formula & system & theory & remark & ⁶⁷Zn quadrupole coupling constant (C_Q) [MHz] \\
\hline
amorphous InGaZnO$_4$ generated with a cooling rate of 270 K/ps & Zn atom (bonded to 4 O; 3.01 Å from the defect) at interstitial H (charge -1; as H on metal; nearest metals Zn at 1.7 Å, In at 1.8 Å, Ga at 3.0 Å, Zn at 3.0 Å and Ga at 3.5 Å) & HSE06 on r2SCAN geometries & such values missed their lab check; a learned potential made the glass; usually not the lowest form at this charge & -29.5 \\